At the HSE06@PBE level, Cl1 Na1 shows a calculated band gap of 6.25 eV. As measured, Cl1 Na1 (Fm-3m) has a band gap of 8.81 eV.
According to PBE+D3(BJ), cubic Se3 W1 [Pm-3m] has a calculated band gap of 0.00 eV.
According to DFT (r2SCAN), trigonal Ge1 Si1 [P3m1] has a calculated band gap of 0.66 eV. Experimentally, Si0.5Ge0.5 (alloy, amorphous) has an optical gap of 1.43 eV (film, hydrogenated a-Si,Ge:H, about 50 at.% Ge, magnetron sputtered, Tauc plot).
According to HSE06@PBE, orthorhombic Al2 In1 P3 [Pmm2] (under uniaxial strain of +1% in the [010] direction) has a calculated band gap of 2.18 eV.